Computed values

Crystal	Space group	Functional	Permittivity at 633 nm (ε1)	Permittivity at 633 nm (ε2)
Zr3CSe3	P21/m	DFT-r2SCAN	5.8	9.1